Simulation summary

compound	case	method	remark	passivation reaction energy (negative if exothermic) exchanging atoms with fcc Al and hcp Hf (Fermi level at mid-gap of amorphous InGa3Zn2O8) [eV]
oxygen vacancy (V_O) with adjacent aluminum-for-hafnium substitution (2 Al for 2 Hf) near the interface of amorphous InGa$_3$Zn$_2$O$_8$ with amorphous HfO$_2$	0.2 Å into the a-HfO$_2$ from interface 1	HISS	one site in one model; includes a wider rearrangement of the stack; a lower structure may be missing; a nearby site is lower; a lower state of another sort isn't counted; a hybrid's energy for a metal is a doubtful reference; not checked against measurements	7.64